Calculated properties

ordered Sn<sub>0.125</sub>Ge<sub>0.25</sub>Si<sub>0.625</sub> (R3m, No. 160), Sb<sub>Sn</sub>, 1 in 4 by PBE => lattice constant a 4.033 angstrom, cell parameter along the c axis 39.20 angstrom, average distance from the dopant site to its 4 nearest neighbors 2.601 angstrom, per-atom volume change ΔV/V<sub>0</sub> -0.163 %
AlGaH6 (Imma) by PBE+D3 => m<sub>e</sub>* 0.38 mₑ
CdGeI6 (P312), sheet, 4 layers by PBE+D3(BJ) => cleaving energy 0.22 J/m²
(010)-oriented TlTaS<sub>3</sub> surface (Pnma, No. 62), 3.5 Å film by PBEsol => electron affinity (EA) 5.24 eV
(111)-oriented Co surface (Fm-3m, No. 225), 14.2 Å film by PBEsol => magnetization M 1.66 μ_B/atom
Pd (Fm-3m), Zn substituting for Pd, 1 in 27 by PBEsol (remark: doubtful) => average DOS within approximately ±0.4 eV of the Fermi level 1.399 states/eV per atom
CdZn<sub>2</sub>O<sub>3</sub> (P3m1, No. 156) by PBE => lattice constant a 3.360 angstrom, cell parameter along the c axis 8.431 angstrom
(11-20)-oriented Cd<sub>2</sub>HgS<sub>2</sub>Te surface (P3m1, No. 156), 4.3 Å film by PET-OMAD-S (machine-learned potential) => γ<sub>surf</sub> 0.22 J/m²
Ca4Te3Se (Pm-3m), Bi substituting for Ca (next to 2 Se and 4 Te), 25% Bi by HSE06 (remark: doubtful) => net spin magnetization integrated over the cell 0.325 μB, largest local magnetic moment (spin contribution) 0.127 μB
ordered Ge<sub>0.25</sub>Si<sub>0.75</sub>O<sub>2</sub> (C2, No. 5), Ge<sub>Si</sub><sup>0</sup> (site 1 of 2), 24-atom cell, from the pure elements by LDA => formation energy E<sub>f</sub> 3.71 eV
(100)-oriented LiCuO surface (I4/mmm, No. 139), 8.5 Å film by PBE+D3 (remark: doubtful: it includes the strain energy of another functional's geometry) => γ<sub>surf</sub> 2.59 J/m²
ordered Ta<sub>0.5</sub>Nb<sub>0.5</sub>C (Pm, No. 6) by MACE-MPA-0 (machine-learned potential) => Θ<sub>D</sub> (elastic) 411.3 K
TaS2, sheet by r2SCAN => work function 6.06 eV
FeSb<sub>2</sub>, (010) film, about 10 Å thick, with As for the outermost Sb by PBE => magnetization M 0.49 μ_B/atom
(010)-oriented PdNiSi<sub>2</sub> surface (Pmn2<sub>1</sub>, No. 31), 5.4 Å film by PBEsol => work function 4.96 eV
Cs<sub>4</sub>SnPb<sub>3</sub>I<sub>12</sub> (Pm, No. 6) by revPBE (remark: doubtful: it includes the strain energy of another functional's geometry) => heat of formation -1.08 eV per atom
MnP<sub>2</sub>GeSe<sub>6</sub>, Se<sub>P</sub><sup>0</sup> in a sheet, 30-atom cell by PBEsol => thickness t measured between outermost atomic centres 3.424 angstrom, average outward displacement of the defect's nearest neighbors 0.209 angstrom, maximum host-atom displacement Δr<sub>max</sub> 0.423 angstrom
(11-20)-oriented ZnSiN<sub>2</sub> surface (P3m1, No. 156), 4.6 Å film by PBE0@PBE => calculated E<sub>g</sub>^dir 3.235 eV
(001)-oriented TiRu<sub>2</sub> surface (I4<sub>1</sub>/amd, No. 141), 17.6 Å film by PBE => average DOS within approximately ±0.2 eV of the Fermi level 1.228 states/eV per atom
(001)-oriented fcc Fe surface, 3.5 Å film by revPBE (remark: not the ground state) => electronic DOS g(E<sub>F</sub>) 0.829 states/eV per atom, spin polarization ratio near the Fermi energy -44.79 %, largest local magnetic moment (spin contribution) 2.785 μB
TaWC<sub>2</sub> (Pmm2, No. 25), V<sub>Ta</sub><sup>0</sup>, 32-atom cell by rev-vdW-DF2 => average DOS within approximately ±0.4 eV of the Fermi level 0.456 states/eV per atom
WGeSi (I4mm) by PBE => average DOS within approximately ±0.2 eV of the Fermi level 0.156 states/eV per atom, average band velocity magnitude at E<sub>F</sub> 5.018 10⁵ m/s
(11-20)-oriented ordered Cd<sub>0.5</sub>Hg<sub>0.5</sub>S<sub>0.5</sub>Se<sub>0.5</sub> surface (R3m, No. 160), 4.3 Å film by PBE => calculated E<sub>g</sub> 1.53 eV
SnPtS<sub>2</sub>Se<sub>2</sub> (P-3m1, No. 164), S<sub>i</sub><sup>0</sup>, 24-atom cell by PBE+D3(BJ) => average DOS within approximately ±0.4 eV of the Fermi level 0.145 states/eV per atom